DFT results

With r²SCAN, we obtain for Ge1 La1 Mg2 Pt1 (No. 107) a reflectance at a wavelength of 450 nm of 53 %, a reflectance at a wavelength of 550 nm of 58 %, a reflectance at a wavelength of 633 nm of 62 % and a reflectance at a wavelength of 650 nm of 62 %.
Calculations on Br6 Cu1 Mn1 (No. 12) with r2SCAN+U+rVV10 yield a closest Cu–Br contact distance of 2.45 Å and a closest Mn–Br contact distance of 2.47 Å.
Calculations on Mn1 Sb1 Sn1 (No. 69) with r²SCAN yield an elastic constant C44 of 40.4 GPa, an elastic constant C55 of 7.7 GPa and an elastic constant C66 of 23.3 GPa.
Calculations on iridium monoboride (No. 194) with r²SCAN yield a reflectance at a wavelength of 450 nm of 45 %, a reflectance at a wavelength of 550 nm of 45 %, a reflectance at a wavelength of 633 nm of 44 % and a reflectance at a wavelength of 650 nm of 45 %.